Simulation summary

We ran HSE on In at the Sn position (In<sub>Sn</sub>) in ordered inverse spinel SnZn<sub>2</sub>O<sub>4</sub> [P4<sub>1</sub>22] and found that its r<sub>min</sub>(In–O), charge state q = +1 is 2.08 Å, its displacement of In from the lattice site in charge state +1 is 0.28 Å, its r<sub>min</sub>(In–O), charge state q = -1 is 2.11 Å and its displacement of In from the lattice site in charge state -1 is 0.03 Å. When In on Hf's site in HfZrO4 [P-1] (an ordered alloy) is calculated with HSE (remark: this charge state isn't settled), the r<sub>min</sub>(In–O), charge state q = +3 is 2.07 Å and the displacement of In from the lattice site in charge state +3 is 0.26 Å.